tantalum cobalt telluride (TaCoTe2) (space group No. 14), at 4.5 GPa | r²SCAN+D3(BJ) | first-shell Co bond distance (max.): 2.847 Å | volume strain ε_V: -8.226 %
intermetallic Co4Pd3Ni3 (space group No. 156) | rVV10 | DOS within ~0.2 eV of E_F: 1.197 states/eV per atom | spin polarization near the Fermi level: -69.50 % | largest single-site spin moment (m_max): 1.840 μ_B